Compound	Space group	Functional	Result
VNpCdO₆	C2/c	r²SCAN	me* 1.80 m_e
VMgBaF₆	P3̄1c	HSE06	calculated smallest direct gap 3.40 eV
InZnCo₂	Pmmm	r²SCAN	net magnetic moment μ 0.78 μ_B/atom
In₃Au₈Ca	R3m	r²SCAN	density of states at the Fermi energy including spin-orbit interaction 0.47 per eV per atom
Zn₉Ni₃Sr	C2/m	r²SCAN	reflectivity at 450 nm 61 %; reflectivity at 550 nm 59 %; reflectivity at 633 nm 59 %; reflectivity at 650 nm 60 %
IrLa₅S₄	I4/m	r2SCAN+rVV10	ρλ figure of merit along the worst transport axis 28.8 ×10⁻¹⁶ Ω m²
Sr2PdAuN	P4/mmm	r²SCAN	imaginary part of the interband dielectric function at 3 eV 11; imaginary part of the interband dielectric function at 5 eV 4.0
LaPtP	I41md	r²SCAN	density of states at the Fermi energy including spin-orbit interaction 0.41 per eV per atom; cohesion energy calculated with SO coupling 5.66 eV per atom
Ti₄CoTe₈	C2/m	r2SCAN+rVV10	formation energy -0.74 eV per atom
Zn₆PdMg	C2/m	r²SCAN	electric field gradient (EFG) Vzz at magnesium nuclei -1.22 ×10²¹ V/m²; quadrupole asymmetry parameter for magnesium 0.12; modulus of the magnesium nuclear quadrupole coupling e²Qq/h 5.87 MHz; Mg NQR frequency ν_NQR (highest line) 1.76 MHz; electric field gradient (EFG) Vzz at palladium nuclei 3.60 ×10²¹ V/m²; quadrupole asymmetry parameter for palladium 0.24
Sc2Pd2Ge	C2/c	r²SCAN	single-crystal elastic constant C46 5.3 GPa
La5Sc4Si4	I4/m	r²SCAN	calculated band gap Eg 0.00 eV
PrAsS	Pnma	r²SCAN	centre of gravity of the occupied S 3p states with respect to the Fermi energy -2.85 eV
YMnNiGe2	I-4m2	r²SCAN	V/N 16.9 A^3/atom
EuVO₈Se₂	P1̄	r²SCAN	hole effective mass at 2° from the a* axis 4.6 m_e; effective mass of holes at 2° to the b-axis 14 m_e; hole mass 3° off the ab-plane normal 26 m_e
ZnCu₂Ni₉	P4/mmm	r²SCAN	calculated band gap Eg 0.00 eV
Pt₄Hf₃Sc	Pm	r²SCAN	mean atoms-in-molecules (AIM) charge on Sc 1.67 e; mean atoms-in-molecules (AIM) charge on Hf 1.83 e; mean atoms-in-molecules (AIM) charge on Pt -1.79 e
BiF₅	C2/c	r²SCAN	electronic band gap at the r2SCAN level without SOC 2.80 eV
AuCu₂Rh	P4/mmm	r²SCAN	average interband ε₂ between 800 and 2500 nm 56
CuFr₅O₂Te	P4/mmm	r2SCAN+rVV10	modulus of the oxygen nuclear quadrupole coupling e²Qq/h 3.51 MHz; O NQR frequency ν_NQR (highest line) 1.05 MHz; electric field gradient (EFG) Vzz at tellurium nuclei -0.162 ×10²¹ V/m²; quadrupole asymmetry parameter for tellurium 0.00
Sr₄As₂N	I4/mmm	r2SCAN+rVV10	minimum strontium–nitrogen bond distance d_min 2.45 angstrom; minimum strontium–arsenic bond distance d_min 3.13 angstrom
Y₈SiSe₄S₃	R3̄m	r²SCAN	small-sphere absorption in water over the 400–700 nm range 32 μm²/μm³; small-sphere absorption in water over the 700–1350 nm range 12 μm²/μm³
Np₂InF₈	C2/m	r²SCAN	density of states at the Fermi energy including spin-orbit interaction 0.80 per eV per atom
WNb₅Ta₆	Immm	r²SCAN	ρλ figure of merit along the worst transport axis 6.60 ×10⁻¹⁶ Ω m²
BiZnF5	C2/c	r²SCAN	F 2p orbital occupancy per atom 5.7; centre of gravity of the occupied F 2p states with respect to the top of the valence band -3.18 eV
Sr2PdPt3Ga4	P-4m2	r²SCAN	mean atoms-in-molecules (AIM) charge on Sr 1.44 e; mean atoms-in-molecules (AIM) charge on Pd -0.62 e; mean atoms-in-molecules (AIM) charge on Pt -1.34 e; mean atoms-in-molecules (AIM) charge on Ga 0.44 e
FeLa₂C₄	Ibam	r²SCAN	electric field gradient (EFG) Vzz at lanthanum nuclei -2.98 ×10²¹ V/m²; quadrupole asymmetry parameter for lanthanum 0.12; modulus of the lanthanum nuclear quadrupole coupling e²Qq/h 14.8 MHz; La NQR frequency ν_NQR (highest line) 3.18 MHz; electric field gradient (EFG) Vzz at iron nuclei -3.46 ×10²¹ V/m²; quadrupole asymmetry parameter for iron 0.10
RuFeScP₂	I4̄m2	r²SCAN	ρλ figure of merit along the worst transport axis 18.2 ×10⁻¹⁶ Ω m²
La2PdCu3	Fmmm	r²SCAN	electric field gradient (EFG) Vzz at palladium nuclei 8.87 ×10²¹ V/m²; quadrupole asymmetry parameter for palladium 0.16; modulus of the palladium nuclear quadrupole coupling e²Qq/h 142 MHz; Pd NQR frequency ν_NQR (highest line) 42.3 MHz
TiNb2B2	P4/mbm	r²SCAN	plasma frequency ωp 4.38 eV; Fermi-surface rms average of vF 3.77 ×10⁵ m/s; ρ0λ product 10.5 ×10⁻¹⁶ Ω m²; smallest principal plasma frequency 4.22 eV; maximum plasma frequency 4.67 eV; ρλ product along the best axis 9.09 ×10⁻¹⁶ Ω m²
Sb₅O₇I	P6̄2c	r2SCAN+rVV10 shifted to the HSE06 gap	photon energy at which the direct absorption coefficient reaches 1 μm⁻¹ 3.68 eV; calculated E_onset − Eg 0.21 eV; photon energy at which the direct absorption coefficient reaches 10 μm⁻¹ 4.11 eV; direct absorption coefficient at 589 nm 0.00 per μm; photovoltaic efficiency limit of a 0.5 μm film from direct optical transitions 0.7 %
PtPdMgY	F4̄3m	r²SCAN	formation energy -0.95 eV per atom